At the r²SCAN+rVV10 level, potassium lead plutonium selenide (K3PbPu3Se8) (space group R-3m) shows an average Bader charge of K of 0.81 e, an average Bader charge of Pb of 0.90 e, an average Bader charge of Pu of 1.81 e and an average Bader charge of Se of -1.10 e.
At the r2SCAN level, zirconium titanium selenide (ZrTiSe3) (space group C2/m) shows an average Bader charge of Zr of 1.91 e, an average Bader charge of Ti of 1.54 e and an average Bader charge of Se of -1.15 e.
According to r2SCAN, nickel zinc antimonide (Ni6ZnSb) (space group P-6m2) has an average Bader charge of Ni of -0.11 e, an average Bader charge of Zn of 0.33 e and an average Bader charge of Sb of 0.34 e.
At the r2SCAN level, Nb3Sb3O13 (space group Cm) shows an average Bader charge of Nb of 2.90 e, an average Bader charge of Sb of 2.38 e and an average Bader charge of O of -1.22 e.
At the r2SCAN level, ScAuSb2 (space group Cm) shows an average Bader charge of Sc of 1.54 e, an average Bader charge of Au of -0.75 e and an average Bader charge of Sb of -0.40 e.
At the r2SCAN level, the Sr-Hg compound SrHg2 (space group P6/mmm) shows an average Bader charge of Sr of 1.42 e and an average Bader charge of Hg of -0.71 e.
At the r2SCAN level, rubidium lithium hafnium oxide (Rb2Li14Hf3O14) (space group Immm) shows an average Bader charge of Rb of 0.82 e, an average Bader charge of Li of 0.88 e, an average Bader charge of Hf of 2.63 e and an average Bader charge of O of -1.56 e.
At the r2SCAN level, Ca2SiB2O7 (space group P-421m) shows an average Bader charge of Ca of 1.62 e, an average Bader charge of Si of 3.32 e, an average Bader charge of B of 2.43 e and an average Bader charge of O of -1.63 e.
According to r2SCAN, La3Ge2Si4 (space group C2/m) has an average Bader charge of La of 1.44 e, an average Bader charge of Ge of -0.86 e and an average Bader charge of Si of -0.65 e.
At the r2SCAN level, CuP4 (space group P21/c) shows an average Bader charge of Cu of 0.42 e and an average Bader charge of P of -0.10 e.
At the r2SCAN level, lanthanum yttrium copper arsenide (LaYCu2As4) (space group P4mm) shows an average Bader charge of La of 1.57 e, an average Bader charge of Y of 1.77 e, an average Bader charge of Cu of 0.12 e and an average Bader charge of As of -0.89 e.
At the r²SCAN+rVV10 level, Ni5SbTe2 (space group I4/mmm) shows an average Bader charge of Ni of -0.04 e, an average Bader charge of Sb of 0.31 e and an average Bader charge of Te of -0.05 e.
According to r2SCAN, the La-Au-Zn compound La3Au4Zn2 (space group C2/m) has an average Bader charge of La of 1.58 e, an average Bader charge of Au of -1.16 e and an average Bader charge of Zn of -0.06 e.
At the r2SCAN level, the Mg-Zr-Pd-Zn compound MgZrPd4Zn2 (space group P4/mmm) shows an average Bader charge of Mg of 1.60 e, an average Bader charge of Zr of 1.73 e, an average Bader charge of Pd of -0.95 e and an average Bader charge of Zn of 0.24 e.
According to r2SCAN, SrBe(OH)4 (space group I41/acd) has an average Bader charge of Sr of 1.67 e, an average Bader charge of Be of 1.76 e, an average Bader charge of O of -1.41 e and an average Bader charge of H of 0.55 e.
According to r2SCAN, TiRh4Al5 (space group P4/mmm) has an average Bader charge of Ti of 0.72 e, an average Bader charge of Rh of -2.18 e and an average Bader charge of Al of 1.60 e.
According to r2SCAN, Ti2NiCu3 (space group Fddd) has an average Bader charge of Ti of 1.28 e, an average Bader charge of Ni of -0.99 e and an average Bader charge of Cu of -0.52 e.
At the r²SCAN+U level, sodium neptunium bromide (Na2NpBr6) (space group P42/mnm) shows an average Bader charge of Na of 0.88 e, an average Bader charge of Np of 2.20 e and an average Bader charge of Br of -0.66 e.
At the r2SCAN level, the Ca-Co compound CaCo3 (space group R-3m) shows an average Bader charge of Ca of 1.27 e and an average Bader charge of Co of -0.42 e.
According to r²SCAN+rVV10, Al(NH3)2I3 (space group C2/m) has an average Bader charge of Al of 2.36 e, an average Bader charge of N of -1.37 e, an average Bader charge of H of 0.44 e and an average Bader charge of I of -0.76 e.
At the r2SCAN level, the Zr-Mn-Ir compound Zr4Mn3Ir (space group P2/m) shows an average Bader charge of Zr of 1.07 e, an average Bader charge of Mn of -0.73 e and an average Bader charge of Ir of -2.09 e.
At the r2SCAN level, the Y-Ag-Ga compound YAgGa3 (space group I-4m2) shows an average Bader charge of Y of 1.67 e, an average Bader charge of Ag of -0.58 e and an average Bader charge of Ga of -0.36 e.
According to r²SCAN+U, VOF2 (space group P2) has an average Bader charge of V of 2.28 e, an average Bader charge of O of -0.86 e and an average Bader charge of F of -0.71 e.
At the r2SCAN level, the Ti-Zn compound Ti4Zn5 (space group I4/mmm) shows an average Bader charge of Ti of 0.75 e and an average Bader charge of Zn of -0.60 e.